First-principles data

With DFT (PBEsol), we obtain for Li2TaNbO6 [R-3] a heat of formation of -2.72 eV/atom.